Q: What does DFT-r2SCAN give for BaMg2Au3 intermetallic (Cmcm, No. 63)?
A: The magnetic moment is 0.00 μB per atom.

Q: What does DFT-r2SCAN give for Cd5SeS4 (R3m, No. 160)?
A: The magnetic moment is 0.00 μB per atom.

Task: estimate the DFT-HSE06 result for Ca8La8Co7PdNb8O48 (P1) (remark: the magnetic order is undecided).
Answer: magnetic moment 0.04 μB per atom

Q: What does r2SCAN+rVV10 give for Ta2CrB2 (tantalum chromium boride) (P4/mbm, No. 127)?
A: The magnetic moment is 0.00 μB per atom.

Q: What does DFT-r2SCAN give for TbFe2GeN (Cmcm, No. 63) (remark: 4f moments left out)?
A: The magnetic moment is 0.00 μB per atom.

Task: estimate the r2SCAN+rVV10 result for marcasite-type OsP2 (Pnnm, No. 58).
Answer: magnetic moment 0.00 μB per atom

Q: What does DFT-r2SCAN give for Zr5ZnPb3 (P63/mcm)?
A: The magnetic moment is 0.00 μB per atom.

Q: What does DFT-r2SCAN give for TiCu3 intermetallic (Pmmn, No. 59)?
A: The magnetic moment is 0.00 μB per atom.

Q: What does DFT-HSE06 give for La7Cu16FeO32 (lanthanum copper iron oxide) (C2, No. 5) (remark: the magnetic order is undecided)?
A: The magnetic moment is 0.05 μB per atom.

Q: What does DFT-r2SCAN give for D019 YAl3 (P63/mmc, No. 194)?
A: The magnetic moment is 0.00 μB per atom.

Q: What does DFT-r2SCAN give for covellite CuS (P63/mmc, No. 194)?
A: The magnetic moment is 0.00 μB per atom.

Task: estimate the r2SCAN+U+rVV10 result for alpha-MnMoO4-type CrVO4 (C2/m, No. 12).
Answer: magnetic moment 0.00 μB per atom

Q: What does DFT-r2SCAN give for ZrVAl intermetallic (I4/mmm, No. 139)?
A: The magnetic moment is 0.00 μB per atom.

Q: What does DFT-HSE06 give for NaCuTe (P4/nmm)?
A: The magnetic moment is 0.00 μB per atom.

Task: estimate the r2SCAN+rVV10 result for CuZnGaSe3 (Cm).
Answer: magnetic moment 0.00 μB per atom

Q: What does DFT-r2SCAN give for Mg3Bi2 intermetallic (Ia-3, No. 206)?
A: The magnetic moment is 0.00 μB per atom.

Task: estimate the r2SCAN+U result for double perovskite Sr2CdWO6 (P21/c, No. 14).
Answer: magnetic moment 0.00 μB per atom

Task: estimate the DFT-r2SCAN result for CaV2O6 (Pbcn).
Answer: magnetic moment 0.00 μB per atom

Task: estimate the DFT-r2SCAN result for Sc8RePt2 intermetallic (C2/m, No. 12).
Answer: magnetic moment 0.00 μB per atom

Task: estimate the DFT-r2SCAN result for Fe5GeB2 (I4/mcm, No. 140).
Answer: magnetic moment 1.46 μB per atom

Task: estimate the r2SCAN+U result for FeZrF6 (iron zirconium fluoride) (P-1, No. 2).
Answer: magnetic moment 0.00 μB per atom

Task: estimate the DFT-HSE06 result for Ba2MnO3 (barium manganese oxide) (C2/c, No. 15).
Answer: magnetic moment 0.00 μB per atom

Task: estimate the r2SCAN+D4 result for Sb2AsSe2 (C2/m).
Answer: magnetic moment 0.00 μB per atom

Q: What does HSEsol give for alpha-Sr2VO4 (I4/mmm)?
A: The magnetic moment is 0.00 μB per atom.